Simulation summary

Si(100)-(2×1), with one F on each dimer atom, etch step (*Si)2(*SiF)SnF + HF(g) → (*Si)(*SiF)SnF2 + *SiH (HF breaking the Sn-Si back bond; Sn in place of the reacting Si atom), 1.18 nm² cell by transition-state theory on rev-vdW-DF2//r²SCAN+rVV10 (remark: r2SCAN+rVV10 missed its lab check on barriers) -> log10(r/s⁻¹) for barrier crossing per vacant site from the gas at 1 Torr and 25 °C -12.1, log10(r/s⁻¹) for barrier crossing per vacant site from the gas at 1 Torr and 250 °C -5.7, log10(r/s⁻¹) for barrier crossing per vacant site from the gas at 1 Torr and 600 °C -2.1, log10 k (k in s⁻¹, reaction from the adsorbed state, 25 °C) -11.3, log10 k (k in s⁻¹, reaction from the adsorbed state, 250 °C) -0.9, log10 k (k in s⁻¹, reaction from the adsorbed state, 600 °C) 4.7
4H-SiC(11-20) with H on all other sites, reaction H2(g) + Cl* → H* + HCl(g) (exchange with a surface group; the two bonds swap partners) at a surface Si atom, a neighbouring C bears H, 1.07 nm² cell by transition-state theory on ωB97M-V//r²SCAN+rVV10 with a CCSD(T) cluster correction (remark: not checked against measurements) -> log10(rate/s⁻¹) per free site from the gas at 1 Torr, 1100 °C -5.0, log10(rate/s⁻¹) per free site from the gas at 1 Torr, 1350 °C -3.5, log10(rate/s⁻¹) per free site from the gas at 1 Torr, 1600 °C -2.4
α-cristobalite SiO2(101) with 4.9 single silanols per nm², reaction O-SiH(NMe2)2* + O3 → O-Si(NMe2)2(OOOH)* (oxidant's insertion; following O-H* + SiH(NMe2)3 → O-SiH(NMe2)2* + HNMe2; the grafted Si is bonded to one O of the surface), 1.63 nm² cell by transition-state theory on r²SCAN+rVV10 (remark: not checked against measurements; one determinant describes ozone poorly) -> log10(rate/s⁻¹) per free site from the gas at 1 Torr, 300 °C 4.7, log10(rate/s⁻¹) per free site from the gas at 1 Torr, 400 °C 4.5, log10 of the surface reaction rate constant in s⁻¹, starting from the adsorbed state, at 100 °C 9.1, log10 of the surface reaction rate constant in s⁻¹, starting from the adsorbed state, at 200 °C 10.1, log10 of the surface reaction rate constant in s⁻¹, starting from the adsorbed state, at 300 °C 10.8, log10 of the surface reaction rate constant in s⁻¹, starting from the adsorbed state, at 400 °C 11.3
Si0.5Ge0.5(100)-(2×1) surface, each dimer atom capped by one H, etch step (*Ge)2(*SiH)GeH + H2O(g) → (*Ge)2(*SiH)Ge(OH) + H2(g) (H2O replacing H), 1.22 nm² cell by transition-state theory on rev-vdW-DF2//r²SCAN+rVV10 (remark: r2SCAN+rVV10 missed its lab check on barriers; one random arrangement of the alloy) -> log10(rate/s⁻¹) per free site, from the gas at 1 Torr and 25 °C -17.8, log10(rate/s⁻¹) per free site, from the gas at 1 Torr and 250 °C -9.1, log10(rate/s⁻¹) per free site, from the gas at 1 Torr and 600 °C -4.4, log10 of the surface reaction rate constant in s⁻¹ at 25 °C, from the adsorbed state -11.6, log10 of the surface reaction rate constant in s⁻¹ at 250 °C, from the adsorbed state -1.8
Cl-terminated Ge(100)-(2×1), one Cl per dimer atom, etch step (*Ge)2GeCl2 + Cl2(g) → (*Ge)GeCl3 + *GeCl (Cl2 breaking the Ge-Ge back bond; once the site has reacted with 1 Cl2), 1.28 nm² cell by transition-state theory on rev-vdW-DF2//r²SCAN+rVV10 (remark: r2SCAN+rVV10 missed its lab check on barriers; a lower path may exist; includes the strain of a crowded layer) -> log10(rate/s⁻¹) per free site, from the gas at 1 Torr and 25 °C -0.8, log10(rate/s⁻¹) per free site, from the gas at 1 Torr and 250 °C 0.5, log10(rate/s⁻¹) per free site, from the gas at 1 Torr and 600 °C 1.3, log10 of the surface reaction rate constant in s⁻¹ at 25 °C, from the adsorbed state 6.1, log10 of the surface reaction rate constant in s⁻¹ at 250 °C, from the adsorbed state 8.4
amorphous Si3N4 substrate covered with NH2 at 4.3 per nm² and NH at 4.3 per nm², etch step (*N)3Si(NH2) + H2O(g) → (*N)3Si(OH) + NH3(g) (H2O replacing NH2), at the Si that starts bonded to N at 1.72, N at 1.75, N at 1.77 and N at 1.77 Å, whose 1.72 Å bond breaks, 1.16 nm² cell by transition-state theory on rev-vdW-DF2//r²SCAN+rVV10 (remark: r2SCAN+rVV10 missed its lab check on barriers; its edge-sharing tetrahedra may be unusually reactive; one patch of a glass that a learned potential made; one site of one small amorphous model; the surface is metastable, as it has a lower form) -> log10(r/s⁻¹) for barrier crossing per vacant site from the gas at 1 Torr and 25 °C -12.5, log10(r/s⁻¹) for barrier crossing per vacant site from the gas at 1 Torr and 250 °C -6.6, log10(r/s⁻¹) for barrier crossing per vacant site from the gas at 1 Torr and 600 °C -3.3, log10 k (k in s⁻¹, reaction from the adsorbed state, 25 °C) -12.4, log10 k (k in s⁻¹, reaction from the adsorbed state, 250 °C) -2.1, log10 k (k in s⁻¹, reaction from the adsorbed state, 600 °C) 3.4
hydroxylated monoclinic ZrO2(-111), with 4.5 bridging OH per nm², reaction O-Zr(NEtMe)3* + H2O → O-Zr(NEtMe)2(OH)* + HNEtMe (co-reactant's ligand exchange; following O-H* + Zr(NEtMe)4 → O-Zr(NEtMe)3* + HNEtMe; the grafted Zr is bonded to two O of the surface), 1.33 nm² cell by transition-state theory on RPBE//r²SCAN+rVV10 (remark: r2SCAN+rVV10 missed its lab check on barriers; the barrier may be largely the molecule's release from another site) -> log10(rate/s⁻¹) per free site from the gas at 1 Torr, 200 °C -0.8, log10(rate/s⁻¹) per free site from the gas at 1 Torr, 300 °C -0.4, log10(rate/s⁻¹) per free site from the gas at 1 Torr, 400 °C -0.1, log10 of the surface reaction rate constant in s⁻¹, starting from the adsorbed state, at 100 °C 5.1, log10 of the surface reaction rate constant in s⁻¹, starting from the adsorbed state, at 200 °C 6.7, log10 of the surface reaction rate constant in s⁻¹, starting from the adsorbed state, at 300 °C 7.8
(10-10) face of GaN with no preadsorbed species, etch step NF3(g) → 3 F (each on 1 Ga) + N (on 1 N), which frees N2 (NF3 breaking its N-F bond), 0.99 nm² cell by transition-state theory on rev-vdW-DF2//r²SCAN+rVV10 (remark: not checked against measurements) -> log10(r/s⁻¹) for barrier crossing per vacant site from the gas at 1 Torr and 250 °C 4.3, log10(r/s⁻¹) for barrier crossing per vacant site from the gas at 1 Torr and 600 °C 3.8